Computed values

At the r²SCAN level, Al1 Fe6 Y12 (No. 204) shows an electrons outside the atoms per formula unit of 0.78.